[harmonic transition-state theory on rev-vdW-DF2] decomposition of surface-bound SiH4 to surface-bound SiH3 and H on Ru(0001) with 11.8 coadsorbed F atoms per nm², slab area 1.02 × 10⁻¹⁴ cm² per cell (remark: this method missed its lab check on clean surfaces' barriers; the barrier may be too high, as the path starts above the reactants' lowest state; the layer rearranges into a higher form than its reference, and a lower one may exist; a lower path, on which other bonds change too, may exist; the barrier may be too low, as DFT didn't follow the whole path; any barrier to entering the layer is left out): log10 of the probability of reaction per impinging gas molecule at 300 °C, provided the layer does not block it = -2.4
[harmonic transition-state theory on rev-vdW-DF2] reaction Rh(EtCp)(chd)* → Rh(EtCp)* + chd* on Rh(211) precovered with 7.9 O per nm², 1.78 nm² cell, chd: 1,3-cyclohexadiene (remark: this method missed its lab check on clean surfaces' barriers; the layer rearranges into a higher form than its reference, and a lower one may exist; may be too fast, as any rise to the separated fragments isn't counted): log10 of the probability of reaction per impinging gas molecule at 300 °C, provided the layer does not block it = 0.0
[harmonic transition-state theory on rev-vdW-DF2] cleavage of adsorbed Si2H6 into 2 surface-bound SiH3 fragments on the (111) surface of iridium already carrying 3.1 acetylacetonate groups per square nanometer, 1.61 nm² cell, acac: acetylacetonate (remark: this method missed its lab check on clean surfaces' barriers; the layer has a lower arrangement that the search missed; the layer rearranges into a higher form than its reference, and a lower one may exist; the search may have missed a lower arrangement of the layer; the path may rise further; any barrier to entering the layer is left out; only an estimate, as no saddle converged): log10 of the probability of reaction per impinging gas molecule at 300 °C, provided the layer does not block it = -6.3
[harmonic transition-state theory on optB88-vdW//rev-vdW-DF2] the reaction MoOCl3* → MoCl3* + O* on Mo(110) precovered with 3.6 C2H5 per nm², 1.12 nm² cell (remark: the same calculation in rev-vdW-DF2 missed its lab check on clean surfaces' barriers; the layer rearranges into a higher form than its reference, and a lower one may exist; only an estimate, as no saddle converged; may be too fast, as any rise to the separated fragments isn't counted): log10 of the probability of reaction per impinging gas molecule at 300 °C, provided the layer does not block it = 0.0